Within EAM (force field), Zr₂FeCu₃ (R3̄m) is found to have a cell volume per atom of 14.0 Å³ per atom.
Within LDA (VWN), AgCuRu (P3m1) is found to have an electronic density of states near the Fermi level (within about 0.2 eV) of 0.929 states/eV per atom and a ⟨vF⟩ of 3.783 10⁵ m/s.